DFT results

Compound, Space group, Case, Theory, Remark, Result
pair of neutral C and Pb atoms in vacuum, -, "lowest electronic state found, relative to the separate atoms", scalar-relativistic Hartree-Fock, "not checked against measurements; lacks spin-orbit coupling, which matters here", potential energy of interaction with the atoms 1.4 Å apart 11.00 eV; potential energy of interaction with the atoms 1.5 Å apart 6.875 eV; potential energy of interaction with the atoms 1.6 Å apart 3.646 eV; potential energy of interaction with the atoms 1.8 Å apart 0.158 eV; potential energy of interaction with the atoms 2 Å apart -1.138 eV
Ge on B's site beside an adatom of H in free-standing monolayer h-BN, -, -, r²SCAN+rVV10, depends on the cell's size; not checked against measurements, "formation energy when neutral (from diamond-structure Ge, H2 gas and α-B) 3.50 eV"
loss of H⁺ and H2O from [Al(C2H5NO2)(OH)(H2O)4]²⁺ to give [Al(C2H4NO2)(OH)(H2O)3]⁺ in aqueous solution, -, "ligand, in any protonation state: glycinate", ωB97M-V/SMD//B3LYP-D4 with no outer waters and a literature proton hydration energy, this method missed its lab check; the method's mean absolute error on like measurements is 4.1 log units, −log K_a at 25 °C -2.0; standard molar Gibbs energy of reaction at 25 °C -11.4 kJ mol⁻¹
SiFI(a) → SiF(a) + I(a) on NiSi(111)-Ni/Si, -, -, RPBE//rev-vdW-DF2, not checked against measurements; the surface itself rearranges; an adsorbate has partly split, Δ_rE for separately adsorbed species -0.84 eV
amorphous In-Ga-Zn oxide (In:Ga:Zn = 3:1:2), -, "Zn atom (bonded to 5 O at 1.91 to 2.31 Å), defect-free, quenched sample 1", LAK on r²SCAN geometries, "such values missed their lab check; a learned potential made the glass; the sign means little, as η is near 1", ⁶⁷Zn quadrupole coupling C_Q (eQV_zz/h) 15.7 MHz
gaseous PtI4, -, name: platinum tetraiodide, ωB97X-D3(BJ), -, ZPE 0.065 eV; minimum harmonic frequency ω_min 29 cm^-1; highest ν_harm 232 cm^-1
otherwise H-covered 4H-SiC(0001) with bilayer steps, -, "reaction SiH2(g) → SiH2* (addition to dangling bonds; one Si atom bonds to the bare site) at a bare C atom at a step's edge, a neighbouring C bears H, 2.62 nm² cell", ωB97M-V//r²SCAN+rVV10, not checked against measurements; a structure isn't fully relaxed, reaction energy from separated reactants to product -3.02 eV
ZnInGaO4, "R3m, no. 160", "Hf_Zn, ordered model, charge +2, no free-carrier scattering, averaged over directions", PBEsol (partly with r²SCAN force constants) + T-matrix and Boltzmann transport, "the same calculation in r2SCAN missed its lab check on dopants that give free carriers; the defect's scattering is probably a little low; the real, disordered material conducts heat much less well", "lattice thermal conductivity at 300 K for a defect concentration of 1 × 10¹⁷ cm⁻³ 23.2 W/(m·K); lattice thermal conductivity (LTC) with 1 × 10^18 defects/cm^3 at T = 300 K 23.1 W/(m·K); lattice thermal conductivity κ_l (300 K, 1e19 defects/cm³) 22.4 W/(m·K); κ_L at 300 K with 1 × 10²⁰ defects/cm³ 18.4 W/(m·K); phonon thermal conductivity at 300 K and a defect density of 1 × 10²¹ cm⁻³ 10.2 W/(m·K)"
Al(CH3)3F(a) → Al(CH3)3(a) + F(a) on the Al-terminated (110) face of Al3Ti, -, -, harmonic transition-state theory on optB88-vdW//rev-vdW-DF2, the same calculation in rev-vdW-DF2 missed its lab check on barriers, "log₁₀ of the forward rate constant k_f (s⁻¹) at 200 °C 3.7; log₁₀ of the forward rate constant k_f (s⁻¹) at 300 °C 5.2; log₁₀ of the forward rate constant k_f (s⁻¹) at 400 °C 6.2; log10(k_rev/s⁻¹) at 300 °C, per site at unit coverages 8.2"
gas-phase dissociative ionization e⁻ + Nb(vinyl)Cl4 → Nb(vinyl)Cl3 + Cl⁺ + 2 e⁻, -, -, PBE0-D3(BJ)//ωB97X-D3(BJ), not checked against measurements, minimum energy thermochemically required for the reaction at 0 K 16.08 eV
scandium-doped wurtzite AlN (4.17% of cation sites), -, "stress-free, one quasi-random Al46Sc2N48 cell, lowest unconstrained path found for polarization reversal in 48 formula units", r2SCAN, not checked against measurements, switching barrier E_b 84.1 meV per formula unit
"amorphous multicomponent oxide with In, Ga and Zn cations in a mole ratio of 4:1:1", -, "In atom (bonded to 5 O; 2.62 Å from the defect) at interstitial H (charge +1; as a hydroxyl; nearest metals Zn at 2.4 Å, In at 2.5 Å, In at 2.6 Å, In at 2.7 Å and In at 2.7 Å)", r2SCAN, "such values missed their lab check, which had only other elements; a learned potential made the glass; the sign means little, as η is near 1", ¹¹⁵In quadrupolar coupling constant C_Q 194 MHz; η (EFG) 0.97